crystal; case; theory; remark; NQCC C_Q for ¹⁷O [MHz]
In-Ga-Zn oxide (amorphous, 10:1:1 metal atomic ratio); "O atom (bonded to 3 In and 1 Ga; 2.89 Å from the defect) at interstitial H (charge +1; as a hydroxyl; nearest metals In at 2.6 Å, In at 2.7 Å, In at 2.8 Å, Ga at 3.0 Å and In at 3.2 Å)"; LAK on r2SCAN geometries; "such values missed their lab check; a learned potential made the glass"; -2.23